crystal, system, method, transition-state volume per cation [Å³], calculated E_gap (at the transition state) [eV]
"Pca21-phase ZrO2 with Ce on 6.25% of cation sites, the Ce dopants taking adjacent cation planes normal to the polar phase's c axis in succession", "Zr30Ce2O64 cell relaxed to zero stress, P reversal in 32 f.u., lowest-energy path obtained with no constraints imposed", r2SCAN+rVV10, 34.39, 2.49